Calculated properties

- Cs2ZrI2Br4 (I4/mmm, #139): r2SCAN+rVV10 ⟨q_Bader⟩(Cs) 0.85 e, ⟨q_Bader⟩(Zr) 2.21 e, ⟨q_Bader⟩(I) -0.61 e, ⟨q_Bader⟩(Br) -0.67 e
- Y3CoAl3Sn2 (P-62m): DFT-r2SCAN magnetic moment per atom 0.0 μ_B/atom
- K2CuMnS4 (Fddd, #70): DFT-r2SCAN mean atomic volume 24 A^3/atom
- Mg2Ni2AuZn5 (P4/mbm, #127): DFT-r2SCAN mean atomic volume 15 A^3/atom
- RbAcAu2Sb2 (P-3m1, #164): r2SCAN+rVV10 volume-normalized absorption cross section of a small nanosphere in water (400–700 nm) 12 μm²/μm³, volume-normalized absorption cross section of a small nanosphere in water (700–1350 nm) 3.1 μm²/μm³
- SrIrPtGa2 (P4/nmm, #129): DFT-r2SCAN number of electrons in occupied 5d states per Ir atom 8.3, DOS-weighted average of E − E_F over occupied Ir 5d states -2.49 eV, number of electrons in occupied 5d states per Pt atom 9.1, DOS-weighted average of E − E_F over occupied Pt 5d states -3.59 eV, number of electrons in occupied 4s states per Ga atom 1.3, DOS-weighted average of E − E_F over occupied Ga 4s states -6.94 eV
- La2Pt15Ag2 (R-3m, #166): DFT-r2SCAN V_zz(La) 11.8 ×10²¹ V/m², η_Q(La) 0.00, La quadrupolar coupling magnitude 58.7 MHz, highest La NQR frequency 12.6 MHz, V_zz(Ag) 8.99 ×10²¹ V/m², η_Q(Ag) 0.00
- Li2InNpO6 (R3, #146): DFT-r2SCAN ΔE to next CB 0.51 eV, hole mass 1.8 m_0, DOS effective mass m*_DOS (holes) 5.2 m_0, VB effective density of states at 300 K 3e+20 cm⁻³, energy separation between the two highest valence bands 0.27 eV
- Li3LuI6 (C2): r2SCAN+rVV10 effective mass of holes at 9° to the bc-plane normal 1.3 m_0, hole effective mass along [010] 1.4 m_0, valence-band hole effective mass at an angle of 9° to c 1.6 m_0
- YTaGa (P4/nmm): DFT-r2SCAN number of electrons in occupied 4p states per Ga atom 2.6, DOS-weighted average of E − E_F over occupied Ga 4p states -1.87 eV
- Gd3Y13O24 (C2, #5), Gd-155 Moessbauer spectrometry: DFT-r2SCAN average isomer shift relative to the SmPd3 source 0.48 mm/s
- Ca3Cu (Pnma, #62): DFT-r2SCAN Ca–Cu nearest-neighbor distance 2.92 Å
- Ca2Rh3PdSn4 (P-4m2, #115): DFT-r2SCAN interband ε_2 at 0.5 eV 108, interband ε_2 at 0.75 eV 55, interband ε_2 at 1 eV 33, interband ε_2 at 1.25 eV 23, interband ε_2 at 1.5 eV 14, interband ε_2 at 2 eV 9.5
- MgSn3Br2Cl6 (C2/m, #12): r2SCAN+rVV10 electron effective mass at 10° from [10−1] 0.43 m_0, electron effective mass m_e* along the b direction 0.82 m_0, electron effective mass at 32° from [101] 2.7 m_0
- LiRa2IO6 (Fm-3m, #225): DFT-HSE06 calculated energy band gap 4.0 eV
- CaZrZn17 (R3m, #160): DFT-r2SCAN ε′(633 nm) -0.99, imaginary part of the dielectric function at 633 nm 28
- TiNb2Mo (Fm-3m): DFT-r2SCAN mean atomic volume 17 A^3/atom
- Sc6Ge2As3Te (C2/m, #12): DFT-r2SCAN interband ε_2 at 3 eV 13, interband ε_2 at 5 eV 8.1
- Li3Ba2MgBi4 (P-4m2, #115): r2SCAN+rVV10 N_5d(E_F) of Ba in states/(eV·Ba atom) 0.040, N_6s(E_F) of Bi in states/(eV·Bi atom) 0.013, N_6p(E_F) of Bi in states/(eV·Bi atom) 0.16
- RhIr (C2/m, #12): DFT-r2SCAN wavelength of the reflectance dip 420 nm, R at the reflectance dip 69 %
- ScCoNi (Imma, #74): DFT-r2SCAN volume-normalized absorption cross section of a small nanosphere in water (400–700 nm) 15 μm²/μm³, volume-normalized absorption cross section of a small nanosphere in water (700–1350 nm) 3.8 μm²/μm³
- C11H15ClN4O2 (P-1): r2SCAN+rVV10 calculated E_g^dir 2.30 eV
- Ti3PO2 (P-3m1, #164): DFT-r2SCAN bare plasma frequency ω_pl 2.69 eV, square root of the mean-square Fermi velocity 2.62 ×10⁵ m/s, ρ_0λ product 19.3 ×10⁻¹⁶ Ω m², lowest plasma frequency ω_p 2.44 eV, plasma frequency along the direction where it is highest 2.81 eV, electrical resistivity times electron mean free path (ρ·λ) for transport along the best axis 17.9 ×10⁻¹⁶ Ω m²
- PbFe2(SeO3)4 (P1): r2SCAN+U calculated E_g^dir 2.35 eV, bandgap calculated with spin–orbit coupling (SOC) 2.31 eV
- MgCu8Ga3 (P3m1, #156): DFT-r2SCAN bandwidth of hyperbolic dispersion 0.00 eV, ⟨ε_2^inter⟩ (800–2500 nm) 65
- Sr6V9O2S22 (P-1, #2): DFT-r2SCAN stiffness matrix element C24 -6.3 GPa, stiffness matrix element C25 0.5 GPa, stiffness matrix element C26 -0.1 GPa, stiffness matrix element C34 13.3 GPa, stiffness matrix element C35 0.1 GPa, stiffness matrix element C36 1.5 GPa
- IrSe2 (Pnma, #62): DFT-r2SCAN intensity reflection coefficient at 450 nm 47 %, intensity reflection coefficient at 550 nm 45 %, intensity reflection coefficient at 633 nm 45 %, intensity reflection coefficient at 650 nm 46 %
- HfAuZn2 (Cmcm, #63): DFT-r2SCAN average Bader volume of Hf 15.0 Å3, average Bader volume of Au 22.5 Å3, average Bader volume of Zn 14.9 Å3
- C2H7N4SBr (P-1, #2): DFT-HSE06 calculated E_g^dir 4.43 eV, bandgap calculated with spin–orbit coupling (SOC) 4.21 eV
- Ti4CuC2S (P-6m2, #187): DFT-r2SCAN interband ε_2 at 0.5 eV 58, interband ε_2 at 0.75 eV 43, interband ε_2 at 1 eV 38, interband ε_2 at 1.25 eV 29, interband ε_2 at 1.5 eV 18, interband ε_2 at 2 eV 14
- MnGe(BO3)2 (R-3): r2SCAN+U electron band mass 0.78 m_0
- K4VCl6 (P4/mnc): r2SCAN+U+rVV10 electron density-of-states effective mass 15 m_0, electron effective density of states (Nc) at 300 K 1.5e+21 cm⁻³, energy difference from the first conduction band to the next with the same spin 0.07 eV, DOS effective mass m*_DOS (holes) 24 m_0, VB effective density of states at 300 K 3e+21 cm⁻³, valence-band separation E_v1 − E_v2 within the VBM spin channel 0.00 eV